Within rev-vdW-DF2//r2SCAN+rVV10, the reaction HF(g) → HF(surface, split or whole) on initially bare rutile TiO2(110), after adsorbing 7.8 HF per nm² (1.15 nm² cell) (remark: not checked against measurements; a rebuilt layer, which a real surface needn't reach; sensitive to the slab's thickness) is found to have a mean reaction energy (from zero up to this coverage) of -1.10 eV and a mean reaction energy (from 5.2 per nm² up to this coverage) of -0.65 eV.
Within PBEsol (partly with r2SCAN force constants) + T-matrix and Boltzmann transport, a C-on-Al substitution (C_Al) in wurtzite aluminum nitride (q = +1, defect density 1×10²⁰ cm⁻³, without phonon-carrier scattering, orientational average) (remark: the same calculation in r2SCAN missed its lab check on dopants that give free carriers; the defect's scattering is probably a little low) is found to have a lattice thermal conductivity at 200 K of 375 W/(m K), a lattice thermal conductivity at 400 K of 155 W/(m K) and a lattice thermal conductivity at 600 K of 99.8 W/(m K).
The reaction MeSO3H → O3SMe* + H* (by O-H scission, opening one of the surface's Si-O bonds; MeSO3H = methanesulfonic acid) on a-SiO2 with a surface OH coverage of 4.1 per nm² (slab cell with a surface area of 1.45 nm²) was studied in ωB97M-V//r2SCAN+rVV10 (remark: not checked against measurements; one patch of a glass that a learned potential made; the slab has a lower form), where its reaction energy (from the separated reactants to the adsorbed products) equals -1.18 eV.
Within r2SCAN+rVV10, the (011) facet of polar orthorhombic Hf0.5Zr0.5O2 (space group Pca21) (polar axis c, with water at a chemical potential of -1.0 eV from a free molecule's energy at 0 K, lowest termination found, mean of both sides, with H⁺ taken off on the polarization's positive face and H⁺ added on its negative one) (remark: this method missed its lab check) is found to have a surface energy of 1.19 J/m².
SF4/Si(100)-(2×1)-H (one H bonded to each dimer atom) (adsorbed as the whole molecule, 0.85 per square nanometre) was studied in r2SCAN+rVV10 (remark: at best metastable, as a reacted form is lower in r2SCAN+rVV10), where its shortest nonbonded distance from adsorbate S to surface H equals 2.69 Å and its largest change in S-F bond length on adsorption equals 0.032 Å.
Within one-shot HSE06 on r2SCAN+rVV10 orbitals and geometries, a freestanding (101)-oriented rutile GeO2 (P42/mnm) film 5 cation layers thick (before adsorption) (remark: this method missed its lab check; the k-mesh can miss a band edge) is found to have an ionisation energy (from the bulk band edge, mean of both faces) of 8.68 eV.
gaseous RuFCl3 (name: trichlorofluororuthenium) was studied in ωB97X-D3(BJ) (remark: a ground state's spin is unsure), where its Ru-F distance equals 1.809 Å, its Ru-Cl distance (center to ligand) equals 2.167 Å, its Cl-Ru-Cl angle equals 104 degrees, its smallest Cl-Ru-F angle equals 114 degrees and its largest Cl-Ru-F angle equals 115 degrees.
Within ωB97M-V//PBE0-D3(BJ), gaseous AuMe3(N2) is found to have a ground-state spin multiplicity of 1.
the GeF + H⁺ + 2e⁻ channel in the electron ionization of gas-phase GeHF was studied in CCSD(T)//ωB97X-D3(BJ) (remark: not checked against measurements), where its thermochemical threshold energy at 0 K equals 16.44 eV.
The (111) surface of Rh2Si in Pnma (outer planes as cut: Si/Rh/Rh/Rh at depths of 0.0/0.6/0.8/1.0 Å, axes: 5.5 × 3.9 × 7.4 Å) was studied in RPBE//rev-vdW-DF2 (remark: not checked against measurements), where its surface energy (at mid-range chemical potentials) equals 2.1 J/m2.
SiHI2* on Ni/Si-terminated NiSi(111) was studied in r2SCAN+rVV10//rev-vdW-DF2 (remark: the same calculation in rev-vdW-DF2 missed its lab check; some starts fell apart, so it may be short-lived), where its formation energy (against HI(g), SiH4(g) and H2(g)) equals -2.93 eV.
A full inhibitor layer of butylphosphonic acid (bound by BuPO3H2 + OH* → PC4H10O3* + H2O) on amorphous Al2O3 with 7.2 OH per nm² (1.11 nm² cell, 5.4 molecules per nm²) was studied in r2SCAN+rVV10 (remark: one patch of a glass that a learned potential made; some protons have moved; the slab has a lower form), where its fraction of the surface covered by the molecules' van der Waals spheres equals 1, its diameter of the widest opening equals 0.2 Å and its mean height of the molecules' top atoms above the surface equals 6.7 Å.
oxygen vacancy (V_O) in amorphous indium gallium oxide with In:Ga = 1:2 (S7 (180-atom structural model)) was studied in HSE06 (relaxed in HSE06) + transition-state theory with r2SCAN prefactors (remark: a learned potential made the glass; not checked against measurements), where its log10 of the defect's diffusivity in cm²/s (charge +2, at 100 °C) equals -27.6, its log10 of the defect's diffusivity in cm²/s (charge +2, at 200 °C) equals -21.9, its log10 of the defect's diffusivity in cm²/s (charge +2, at 300 °C) equals -18.2 and its log10 of the defect's diffusivity in cm²/s (charge +2, at 400 °C) equals -15.6.
The reaction [C6H13S]* + MoO2Cl2 → Cl* + [C6H13S]MoO2Cl at a full inhibitor layer of hexanethiol (bound by HexSH → C6H13S* + ½ H2; 5.6 per nm²), less one molecule per cell, on bare TiN(100) surface (A = 1.78 nm², P = 10 Pa) was studied in transition-state theory on r2SCAN+rVV10 (remark: not checked against measurements; its electronic state is in doubt; with estimated vibrations), where its Arrhenius activation energy of desorption of the gaseous product (400 °C) equals 1.31 eV, its log10 of the prefactor of desorption of the gaseous product in s⁻¹ (400 °C) equals 21.0 and its log10 of the rate constant of desorption of the gaseous product in s⁻¹ (400 °C) equals 11.2.
an isolated Lu⁰–Bi⁰ atom pair (energies in the center-of-mass system, collision at zero impact parameter, lowest state found) was studied in scalar-relativistic Hartree-Fock (remark: not checked against measurements), where its distance of closest approach (at 300 eV) equals 1.032 Å, its distance of closest approach (at 1000 eV) equals 0.781 Å and its distance of closest approach (at 3000 eV) equals 0.589 Å.
the surface reaction CHC(O)O* + O* ⟶ CC(O)O* + OH* on the Ir(211) slab was studied in rev-vdW-DF2, where its C-H distance in the transition state (breaking bond) equals 1.41 Å, its H-O distance in the transition state (forming bond) equals 1.22 Å, its magnitude of the transition state's imaginary frequency (rigid slab) equals 1465 cm-1, its net Bader charge on the adsorbate in the transition state equals -1.44 e and its zero-point correction to the forward barrier equals -0.14 eV.
the reaction cyclo[C(CHCH)CHCHCHCHCH]* → cyclo[C(CHC)CHCHCHCHCH]* + H* on Mo(111) was studied in harmonic transition-state theory on r2SCAN+rVV10//rev-vdW-DF2 (remark: the same calculation in rev-vdW-DF2 missed its lab check on barriers), where its log10 of the forward rate constant in s⁻¹ (200 °C) equals 8.1, its log10 of the forward rate constant in s⁻¹ (300 °C) equals 8.9, its log10 of the forward rate constant in s⁻¹ (400 °C) equals 9.6 and its log10 of the backward rate constant in s⁻¹ (300 °C, per site at unit coverages) equals 3.6.
Within rev-vdW-DF2, surface decomposition of MoOCl3* to MoCl3* + O* on the Si termination of Mo3Si(110) (remark: the barrier may be too low, as DFT didn't follow the whole path) is found to have a Mo-O distance in the transition state (breaking bond) of 2.76 Å, a magnitude of the transition state's imaginary frequency (rigid slab) of 154 cm-1, a net Bader charge on the adsorbate in the transition state of -1.85 e and a zero-point correction to the forward barrier of -0.02 eV.
Within DFT-PBEsol, a Mo-on-Ti substitution (Mo_Ti) in C54 titanium disilicide (remark: not checked against measurements) is found to have a change in formation energy at a hydrostatic volume change of -1.5% of -36 meV, a change in formation energy at a hydrostatic volume change of +1.5% of 38 meV, a change in formation energy at -2% biaxial strain in the (001) plane of -86 meV, a change in formation energy at +2% biaxial strain in the (001) plane of 76 meV, a change in formation energy at -1% strain under uniaxial stress along [100] of -17 meV and a change in formation energy at +1% strain under uniaxial stress along [100] of 17 meV.
Ca-doped polar orthorhombic Hf0.5Zr0.5O2 (Pca2₁) with Ca on 3.12% of cation sites and charge-compensating vacancies on 1.56% of O sites ((111)-oriented film at 0% epitaxial strain, biaxial, one Zr16Hf15CaO63 special quasirandom structure, uniform switching through the Pbcm phase, oxygen ions passing through the cation planes) was studied in DFT-PBEsol (remark: the same calculation in r2SCAN+rVV10 missed its lab check; real films switch at far lower fields), where its intrinsic coercive field from the path's steepest slope (forward) equals 18.6 MV/cm and its intrinsic coercive field from the path's steepest slope (backward) equals 16.9 MV/cm.
Within r2SCAN+rVV10, a Cl atom (bonded to Hf of the surface) of the adsorbed product of the step SiMe3Cl → SiMe3* + Cl* on clean m-HfO2(-111) (adsorbate coverage of 0.76 per nm²) (remark: the product may have lower forms) is found to have a bond length Cl-Hf (to the surface) of 2.44 Å and a height above the adsorbate-free surface's top heavy atom of 1.5 Å.
an isolated Y⁰–Zr⁰ atom pair (lowest-lying state found, rV(r)/(Z_1Z_2) in atomic units) was studied in scalar-relativistic r2SCAN (remark: not checked against measurements; r2SCAN's free Zr atom has a configuration that isn't the lowest in CCSD(T)), where its screening function (1.8 Å apart) equals 0.000328, its screening function (2 Å apart) equals 2.39e-05, its screening function (2.2 Å apart) equals -0.000116 and its screening function (2.4 Å apart) equals -0.000174.
A surface Co atom (bonded to 9 Co, and to S of the adsorbate; level with the adsorbate-free surface's top heavy atom) beside reacted MeSO3H (split into CH3O2S (on Co) and OH (on Co)) on uncovered (0001) face of cobalt (adsorbate coverage of 1.19 per nm²) was studied in RPBE ΔSCF on r2SCAN+rVV10 geometries (remark: its lab check passed, but had no case like this; other products may be lower; about the mean of a spin-split line), where its core-level Co 2p3/2 binding-energy shift (relative to the substrate's own line) equals -0.06 eV.
Within transition-state theory on optB88-vdW//r2SCAN+rVV10, tricarbonyl(2,3-dimethylbutadiene)ruthenium adsorbed on a full inhibitor layer of aniline (bound by aniline → C6H6N* + ½ H2; 5.4 per nm²) on clean (111) facet of Cu (A = 1.48 nm², P = 10 Pa) (remark: not checked against measurements; with estimated vibrations) is found to have a log10 of the equilibrium fractional coverage by the intact molecule, ignoring reactions (250 °C) of -9.4.
rock-salt hafnium carbide in #225 was studied in RPBE//rev-vdW-DF2 (remark: not checked against measurements), where its harmonic enthalpy of formation at 298 K equals -0.923 eV/atom.
Within PBE0-D3(BJ)//ωB97X-D3(BJ), gaseous SiMe2Cl2 (name: dichlorodimethylsilane) (remark: this method's mean absolute error is over its lab check's limit; the ion is at best metastable) is found to have an adiabatic electron affinity of -0.06 eV.
Within r2SCAN-D4//ωB97X-D3(BJ), the gas-phase ion-pair formation e⁻ + AlH2(NEtMe2) → AlH(NEtMe2)⁺ + H⁻ + e⁻ (remark: not checked against measurements) is found to have a thermochemical threshold energy at 0 K of 7.93 eV.
Within DFT-r2SCAN, Cu diffusing interstitially in hexagonal MoP (molybdenum phosphide) in #187 (remark: not checked against measurements) is found to have a migration barrier (along [001]) of 2.07 eV, a migration barrier (in all three dimensions) of 2.71 eV and a solution energy at the highest saddle (against bulk Cu) of 5.31 eV.
The perfect 0° (screw) dislocation in cubic Ge (germanium) in #227 (Burgers vector 1/2⟨110⟩, line along ⟨110⟩, core structure: glide set, reconstructed with a double period, dipole array with cores 20 Å apart) was studied in HSE06 on r2SCAN geometries (remark: this method missed its lab check), where its highest filled level above the bulk valence band (with a bulk gap of 0.77 eV) equals 0.17 eV and its lowest empty level above the bulk valence band (with a bulk gap of 0.77 eV) equals 0.42 eV.
Within PBE0-D3(BJ)//ωB97X-D3(BJ), gaseous SnCl3(NEt2) (name: trichloro(diethylamido)tin) (remark: not checked against measurements) is found to have a vertical ionization energy of 8.62 eV, a vertical electron affinity of 0.56 eV, an adiabatic electron affinity of 1.93 eV and an anion vertical detachment energy of 3.11 eV.
Within ωB97M-V/SMD//B3LYP-D4, Si-Ge hydrolysis aided by H2NCH2CH2NH2 (aqueous, SiGe modeled as the cluster Si(GeH3)(OH)2-GeH3) (plus 3 explicit H2O, etchant conc. 1 M, proceeding associatively) (remark: this method missed its lab check; ωB97M-V's barriers for Ge and SiGe are far above those from measured etch rates) is found to have a Gibbs energy barrier at 25 °C (largest rise from the reactants or any minimum reached first) of 39.6 kJ/mol, a log10 of the Eyring rate per bond in s⁻¹ (25 °C, 1 mol/L of etchant) of 5.8 and a log10 of the second-order Eyring rate constant per bond in L mol⁻¹ s⁻¹ (25 °C, dilute limit) of 5.8.
the Rh(CH2CHCH2)* → Rh* + CH2CHCH2* step on aluminum/rhodium-terminated RhAl(110) was studied in rev-vdW-DF2 (remark: this method missed its lab check; DFT didn't follow the whole path), where its activation barrier from the adsorbed reactant equals 1.02 eV.